The (100) surface plane of In3As2Sb in I-4m2 (8.9 Å thin film) was studied in PW91, where its electron affinity equals 3.9 eV.
A (110) film of mercury telluride (HgTe) (with a thickness of about 12 Å) was studied in PBEsol, where its lattice constant a equals 4.603 Å, its lattice constant b equals 6.509 Å, its mean distance to the nearest neighbour equals 2.775 Å and its height between the outermost atoms equals 9.613 Å.
A N dopant on an O site (NO) (site 2 of 3) in thortveitite-type In2Si2O7 (x_N = 4.76%) was studied in LDA, where its lattice constant a equals 6.575 Å, its lattice constant b equals 8.561 Å, its lattice constant c equals 4.707 Å, its mean distance from the doped site to its 2 nearest neighbours equals 1.663 Å and its change in volume per atom equals 0.649 %.
Within PET-MAD-S 1.6+D3(BJ) (machine-learned potential), ordered In0.2Ga0.4Al0.4As in Cm is found to have a shear modulus (Hill average) of 37.20 GPa, a Young's modulus (Hill average) of 93.85 GPa, a Poisson's ratio (Hill average) of 0.261, a Vickers hardness (empirical estimate) of 5.617 GPa, a longitudinal speed of sound in a polycrystal of 4.888 km/s and a transverse speed of sound in a polycrystal of 2.778 km/s.
Within r2SCAN, InGa5AsSb5 in Cm is found to have a volume of 29 Å³/atom.
Within PBEsol, P substituting for O (site 6 of 8) in SiO2 in P1 (1 in 16) is found to have a net spin moment of the cell of 1 μB and a largest spin moment on one atom of 0.367 μB.
Within PBE, PtPdCo2Si2Ge2 in Pm is found to have a volume of 14 Å³/atom.
AgBiSeS in P2/m was studied in PBEsol, where its energy of mixing from AgBiSe2 and AgBiS2 in the R-3m structure equals 10.27 meV/atom.
A neutral vacancy (VAs) in As in Cmce (24-atom supercell) was studied in LDA, where its density of states within about 0.4 eV of the Fermi level equals 0.224 states/eV per atom.
Within r2SCAN+rVV10, ordered In0.5Ga0.5S in R3m is found to have a calculated band gap of 1.3 eV.
A neutral Zn vacancy defect (VZn) (site 1 of 6) in ordered ZnS0.5Se0.5 in P3m1 (36-atom supercell) was studied in PBEsol (remark: doubtful), where its net spin moment of the cell equals 0.319 μB and its largest spin moment on one atom equals 0.038 μB.
Within r2SCAN, the (110) surface plane of SrAg2 intermetallic in Imma (10.1 Å thin film) (remark: doubtful: it includes the strain energy of another functional's geometry) is found to have a surface energy of 0.8 J/m2.